Computed values

| crystal | space group | functional | Pd 4d partial density of states at the Fermi level per eV per Pd atom | Au 5d partial density of states at the Fermi level per eV per Au atom |
|---|---|---|---|---|
| Mg2Pd6Au | P4_2/mnm, no. 136 | r2SCAN | 0.50 | 0.078 |